trigonal BaMnIrO6 (space group P312, no. 149), calculated at 300 K by r2SCAN+U → intragrain lattice thermal conductivity along a for a grain size of 100 nm 4.9 W/m-K, lattice thermal conductivity κ_L of an individual 100 nm crystallite along the b axis 4.9 W/m-K, intragrain lattice thermal conductivity along c for a grain size of 100 nm 2.5 W/m-K
Zn3Ga2Cr12S24 (space group I-4m2), at 600 K by r2SCAN meta-GGA → frequency below which phonons contribute 50% of κ_L 58 1/cm, frequency below which phonons contribute 90% of κ_L 96 1/cm
orthorhombic BaCrO4 (space group Pnma, no. 62), electrons as charge carriers by HSE06 with spin–orbit coupling (remark: The electrons are so heavy that they may hop rather than move in bands, which the calculation assumes) → Seebeck coefficient α for a doping density of 1e+18/cm³ at 300 K -793 μV K⁻¹, Seebeck coefficient α for a doping density of 1e+19/cm³ at 300 K -594 μV K⁻¹, Seebeck coefficient α for a doping density of 1e+20/cm³ at 300 K -397 μV K⁻¹, Seebeck coefficient α for a doping density of 1e+21/cm³ at 300 K -206 μV K⁻¹
monoclinic FeSbO2F2 (space group C2/c, no. 15), calculated at 600 K by r2SCAN+U → Λ_median of heat-carrying phonons 12 nm, median group velocity v_g of the heat carriers 2.7 km s⁻¹, median lifetime of heat-carrying phonons 4.3 ps